With r2SCAN+rVV10, we obtain for the etch step (*NH)2(*O)Si(OH) + HCl(g) → (*NH)2(*O)SiCl + H2O(g) (HCl replacing OH) on a-Si2N2O with coverages of 1.7 nm⁻² for NH2, 3.4 nm⁻² for OH and 3.4 nm⁻² for NH (attack on the 1.62 Å bond of the Si with pre-reaction bonds to O (1.62, 1.66 Å) and N (1.70, 1.73 Å), in a cell of 1.18 nm²) (remark: its edge-sharing tetrahedra may be unusually reactive; one patch of a glass that a learned potential made; one site of one small amorphous model; the surface is metastable, as it has a lower form) a position of the slab's highest occupied electronic level after the step and loss of any gaseous product (vacuum level set to zero) of -5.56 eV, a lowest unoccupied eigenvalue of the reacted slab, referenced to the vacuum level, with no gas-phase products present of -1.13 eV and a change in perpendicular dipole moment per cell from the starting surface to the end of the step (positive towards the vacuum, any evolved gas removed) of 0.01 e Å.